Computed values

Cu1 Ni5 Se6 (#148); RPBE; DOS within ~0.4 eV of E$_F$ 0.698 states/eV per atom
Co1 Fe1 Mn1 Pt1 (#47); DFT (PBEsol) (remark: doubtful: the average over energy may be far from the value at the Fermi level itself, and can even change the other way); DOS within ~0.4 eV of E$_F$ 1.208 states/eV per atom
ZrRe2 (P63/mmc); AM05; DOS within ~0.4 eV of E$_F$ 0.942 states/eV per atom
Co3 Ni1 Si8 (#47), biaxially strained by +3% in the (001) plane; DFT (PBE) (remark: doubtful: the average over energy may be far from the value at the Fermi level itself, and can even change the other way); DOS within ~0.4 eV of E$_F$ 0.285 states/eV per atom
SrTiRu6Si4 (P6/mmm); DFT (PBEsol); DOS within ~0.4 eV of E$_F$ 0.925 states/eV per atom
La2NiIn5Ga5 (I-4m2); optB86b-vdW; DOS within ~0.4 eV of E$_F$ 0.393 states/eV per atom
O12 Re1 W3 (#38); LAK; DOS within ~0.4 eV of E$_F$ 0.146 states/eV per atom
iron(II) telluride (#67), biaxially strained by -2.4% in the (001) plane; rev-vdW-DF2; DOS within ~0.4 eV of E$_F$ 0.845 states/eV per atom; largest on-site spin moment 1.737 μB; strain energy 8.993 meV atom⁻¹; ⟨σ$_∥$⟩ (tension positive) -2.792 GPa [measured: unstrained FeTe (P4/nmm): ordered moment 2 μB (for Fe)]
Sb2 Sn3 Te6 (#12), biaxially strained by +1.5% in the (010) plane; DFT (PBE); DOS within ~0.4 eV of E$_F$ 0.350 states/eV per atom
Li1 Mg2 Mn3 O8 (#160); DFT (PBEsol); DOS within ~0.4 eV of E$_F$ 0.223 states/eV per atom; largest on-site spin moment 2.493 μB
Nb3ZrO8 (Cmmm); DFT (PBE) (remark: doubtful); DOS within ~0.4 eV of E$_F$ 0.837 states/eV per atom
Al9 Ni1 Ta1 Ti1 (#42); DFT (PBEsol); DOS within ~0.4 eV of E$_F$ 0.493 states/eV per atom